Calculated properties

- beta-Si3N4 (P63/m), (0001) surface, 7.3 Å film: DFT (PBE) conduction band minimum below the vacuum level 3.87 eV; vs experiment: Si3N4 (amorphous): electron affinity 2.1 eV
- AlGa2As2Sb (I-4m2), (100) surface, 6.3 Å film: vdW-DF-cx ionization energy 4.74 eV